Simulation summary

At the LAK on r2SCAN geometries level, an In atom (neighbours O at 2.10, 2.11, 2.17 and 2.24 Å; nearest metal Ga at 2.99 Å; 1.77 Å from the defect) with the most spin in its sphere at an O vacancy (charge +1; the missing O was bonded to 3 In and 1 Ga; nearest metals In at 1.8 Å, Ga at 2.0 Å, In at 2.5 Å, In at 2.6 Å and Zn at 3.2 Å) in InGaZnO<sub>4</sub> in a low-density amorphous state at 5.53 g/cm³ (remark: a learned potential made the glass; this form is never the stable one in HSE06) shows a N<sub>s</sub>↑ − N<sub>s</sub>↓ in the atom's PAW sphere of 0.063 electrons, a p-electron spin moment of the atom within its PAW sphere of 0.072 electrons and a d component of the site-projected spin magnetisation (PAW sphere) of 0.011 electrons.